At the binary-encounter-Bethe (BEB) theory on Hartree-Fock orbitals with an ωB97M-V threshold level, gaseous SnCl2(NEtMe) (name: dichloro(ethylmethylamido)tin) (remark: not checked against measurements) shows a total electron-impact ionization cross section at 70 eV of 19.9 Å², a total electron-impact ionization cross section at 100 eV of 19.1 Å², a total electron-impact ionization cross section at 200 eV of 14.8 Å², a total electron-impact ionization cross section at 500 eV of 8.53 Å² and a total electron-impact ionization cross section at 1000 eV of 5.12 Å². According to binary-encounter-Bethe (BEB) theory on Hartree-Fock orbitals with an ωB97M-V threshold, gaseous YH(NHMe)2 (name: hydridobis(methylamido)yttrium) (remark: not checked against measurements; Hartree-Fock's electronic state may differ from DFT's) has a total electron-impact ionization cross section at 70 eV of 15.8 Å², a total electron-impact ionization cross section at 100 eV of 15.3 Å², a total electron-impact ionization cross section at 200 eV of 12.0 Å², a total electron-impact ionization cross section at 500 eV of 7.03 Å² and a total electron-impact ionization cross section at 1000 eV of 4.25 Å². At the binary-encounter-Bethe (BEB) theory on Hartree-Fock orbitals with an ωB97M-V threshold level, gaseous Pd(hfac) (name: (hexafluoroacetylacetonato)palladium) (remark: not checked against measurements; its ionization threshold is unsure; Hartree-Fock's electronic state may differ from DFT's) shows a total electron-impact ionization cross section at 70 eV of 18.8 Å², a total electron-impact ionization cross section at 100 eV of 20.0 Å², a total electron-impact ionization cross section at 200 eV of 18.1 Å², a total electron-impact ionization cross section at 500 eV of 11.9 Å² and a total electron-impact ionization cross section at 1000 eV of 7.53 Å². At the binary-encounter-Bethe (BEB) theory on Hartree-Fock orbitals with an ωB97M-V threshold level, gaseous WBr2 (name: tungsten dibromide) (remark: not checked against measurements; Hartree-Fock's electronic state may differ from DFT's) shows a total electron-impact ionization cross section at 70 eV of 12.9 Å², a total electron-impact ionization cross section at 100 eV of 12.1 Å², a total electron-impact ionization cross section at 200 eV of 9.23 Å², a total electron-impact ionization cross section at 500 eV of 5.25 Å² and a total electron-impact ionization cross section at 1000 eV of 3.14 Å². At the binary-encounter-Bethe (BEB) theory on Hartree-Fock orbitals with an ωB97M-V threshold level, gaseous S(OH) (name: hydroxosulfur) (remark: not checked against measurements) shows a total electron-impact ionization cross section at 70 eV of 5.11 Å², a total electron-impact ionization cross section at 100 eV of 4.99 Å², a total electron-impact ionization cross section at 200 eV of 4.00 Å², a total electron-impact ionization cross section at 500 eV of 2.37 Å² and a total electron-impact ionization cross section at 1000 eV of 1.44 Å². At the binary-encounter-Bethe (BEB) theory on Hartree-Fock orbitals with an ωB97M-V threshold level, gaseous TiClBr (name: bromochlorotitanium) (remark: not checked against measurements; Hartree-Fock's electronic state may differ from DFT's) shows a total electron-impact ionization cross section at 70 eV of 10.7 Å², a total electron-impact ionization cross section at 100 eV of 10.2 Å², a total electron-impact ionization cross section at 200 eV of 7.87 Å², a total electron-impact ionization cross section at 500 eV of 4.55 Å² and a total electron-impact ionization cross section at 1000 eV of 2.74 Å². According to binary-encounter-Bethe (BEB) theory on Hartree-Fock orbitals with an ωB97M-V threshold, gaseous SiCl2(py) (name: dichloro(pyridine)silicon) (remark: not checked against measurements) has a total electron-impact ionization cross section at 70 eV of 21.2 Å², a total electron-impact ionization cross section at 100 eV of 20.4 Å², a total electron-impact ionization cross section at 200 eV of 15.9 Å², a total electron-impact ionization cross section at 500 eV of 9.20 Å² and a total electron-impact ionization cross section at 1000 eV of 5.55 Å². At the binary-encounter-Bethe (BEB) theory on Hartree-Fock orbitals with an ωB97M-V threshold level, gaseous OsI4 (name: osmium tetraiodide) (remark: not checked against measurements; Hartree-Fock's electronic state may differ from DFT's) shows a total electron-impact ionization cross section at 70 eV of 24.9 Å², a total electron-impact ionization cross section at 100 eV of 23.0 Å², a total electron-impact ionization cross section at 200 eV of 17.0 Å², a total electron-impact ionization cross section at 500 eV of 9.48 Å² and a total electron-impact ionization cross section at 1000 eV of 5.62 Å². According to binary-encounter-Bethe (BEB) theory on Hartree-Fock orbitals with an ωB97M-V threshold, gaseous Nb(NtBu)F2 (name: (tert-butylimido)difluoroniobium) (remark: not checked against measurements; Hartree-Fock's electronic state may differ from DFT's) has a total electron-impact ionization cross section at 70 eV of 17.4 Å², a total electron-impact ionization cross section at 100 eV of 17.5 Å², a total electron-impact ionization cross section at 200 eV of 14.6 Å², a total electron-impact ionization cross section at 500 eV of 8.91 Å² and a total electron-impact ionization cross section at 1000 eV of 5.49 Å². According to binary-encounter-Bethe (BEB) theory on Hartree-Fock orbitals with an ωB97M-V threshold, gaseous B(NHMe)3 (name: tris(methylamino)borane) (remark: not checked against measurements) has a total electron-impact ionization cross section at 70 eV of 17.6 Å², a total electron-impact ionization cross section at 100 eV of 17.2 Å², a total electron-impact ionization cross section at 200 eV of 13.8 Å², a total electron-impact ionization cross section at 500 eV of 8.11 Å² and a total electron-impact ionization cross section at 1000 eV of 4.92 Å². At the binary-encounter-Bethe (BEB) theory on Hartree-Fock orbitals with an ωB97M-V threshold level, gaseous CoBr(CO)2 (name: bromodicarbonylcobalt) (remark: not checked against measurements; Hartree-Fock's electronic state may differ from DFT's) shows a total electron-impact ionization cross section at 70 eV of 11.4 Å², a total electron-impact ionization cross section at 100 eV of 11.4 Å², a total electron-impact ionization cross section at 200 eV of 9.64 Å², a total electron-impact ionization cross section at 500 eV of 6.08 Å² and a total electron-impact ionization cross section at 1000 eV of 3.82 Å². According to binary-encounter-Bethe (BEB) theory on Hartree-Fock orbitals with an ωB97M-V threshold, gaseous IrCl2(OH) (name: dichloro(hydroxo)iridium) (remark: not checked against measurements; Hartree-Fock's electronic state may differ from DFT's; a ground state's spin is unsure) has a total electron-impact ionization cross section at 70 eV of 12.7 Å², a total electron-impact ionization cross section at 100 eV of 12.5 Å², a total electron-impact ionization cross section at 200 eV of 10.2 Å², a total electron-impact ionization cross section at 500 eV of 6.09 Å² and a total electron-impact ionization cross section at 1000 eV of 3.72 Å².